BaCaAg in Pmm2 | DFT-r2SCAN | resistivity–mean free path product along the worst axis 34.5 ×10⁻¹⁶ Ω m² | spin polarization P of the electric current 1 %